Simulation summary

CaPd3Ga2 in P6/mmm; r2SCAN; density: 7.76 g/cm³; energy above competing phases: -93 meV/atom; cohesive energy: 4.15 eV/atom; states at Fermi level: 0.21 per eV per atom